Calculated properties

intermetallic Nb8V2Mo (C2/m) / DFT-r2SCAN / minimum Nb–Nb interatomic distance: 2.75 angstrom / minimum V–V interatomic distance: 2.76 angstrom / shortest Nb–Mo bond length: 2.77 angstrom
intermetallic ScTi2Pd9 (P4/mmm) / DFT-r2SCAN / electric field gradient V_zz at Sc: 0.31 ×10²¹ V/m² / electric field gradient asymmetry η at the scandium nucleus: 0.00 / Sc quadrupolar coupling constant C_Q (absolute value): 1.63 MHz / max. NQR freq. (Sc): 0.350 MHz / electric field gradient V_zz at Ti: -0.23 ×10²¹ V/m² / electric field gradient asymmetry η at the titanium nucleus: 0.00
C6H10Cl6N4Sn (P21/c) / r2SCAN+rVV10 / mean Sn Bader volume: 12.4 Å^3 / mean C Bader volume: 9.8 Å^3 / mean N Bader volume: 13.2 Å^3 / mean H Bader volume: 4.4 Å^3 / mean Cl Bader volume: 31.6 Å^3
AlSbO4 (Cmmm) / DFT-r2SCAN / hole effective mass along a: 1.1 m0 / hole effective mass along b: 1.5 m0 / hole effective mass along c: 1.8 m0
ordered Cs0.5Li0.5GaH4 (R-3) / DFT-HSE06 / calculated direct band gap: 6.31 eV / bandgap calculated with spin–orbit coupling (SOC): 6.14 eV
intermetallic SrLa2In2 (P4/mbm) / DFT-r2SCAN / 5d orbital population per La atom (occupied states): 2.1 / barycentre of the filled part of the La 5d band referenced to the Fermi energy: -1.13 eV / 4f orbital population per La atom (occupied states): 0.1 / barycentre of the filled part of the La 4f band referenced to the Fermi energy: -0.64 eV / 5s orbital population per In atom (occupied states): 1.3 / barycentre of the filled part of the In 5s band referenced to the Fermi energy: -5.06 eV
intermetallic La3Ni6Ga2 (Im-3m) / DFT-r2SCAN / absorptive part of the interband relative permittivity at 0.5 eV: 82 / absorptive part of the interband relative permittivity at 0.75 eV: 63 / absorptive part of the interband relative permittivity at 1 eV: 41 / absorptive part of the interband relative permittivity at 1.25 eV: 33 / absorptive part of the interband relative permittivity at 1.5 eV: 37 / absorptive part of the interband relative permittivity at 2 eV: 24
Ra3In2Bi4 (C2/m) / r2SCAN+rVV10 / shortest In–Bi bond length: 2.97 angstrom / shortest Ra–Bi bond length: 3.64 angstrom
lanthanum titanium tantalum germanide (LaTiTaGe2) (I-4m2) / DFT-r2SCAN / 5d orbital population per Ta atom (occupied states): 4.1 / barycentre of the filled part of the Ta 5d band referenced to the Fermi energy: -1.65 eV / 4s orbital population per Ge atom (occupied states): 1.3 / barycentre of the filled part of the Ge 4s band referenced to the Fermi energy: -8.76 eV / 4p orbital population per Ge atom (occupied states): 3.1 / barycentre of the filled part of the Ge 4p band referenced to the Fermi energy: -2.64 eV
ThCr2Si2-type SmIr2Si2 / DFT-r2SCAN / ΔH_f: -1.17 eV atom⁻¹
lithium actinium plutonium sulfide (LiAc2PuS5) (Cmc2_1) / DFT-r2SCAN / hull distance: 15 meV per atom / E_coh: 5.21 eV atom⁻¹ / crystallographic density D_x: 6.54 g/cc / heat of formation with spin-orbit effects included: -2.243 eV atom⁻¹
Fr2MoOF5 (I4mm) / r2SCAN+U shifted to the HSE06 gap / refractive index extrapolated to infinite wavelength: 1.60 / high-frequency relative permittivity: 2.57 / n at 589 nm: 1.62 / Δn(λ → ∞): 0.126 / birefringence Δn at 589 nm: 0.141 / Abbe number V_d: 44